Simulation summary

## selenium disulphide (SeS2) (C2), +1% uniaxial deformation along [010]
DD-RSH-CAM results
calculated band gap: 2.59 eV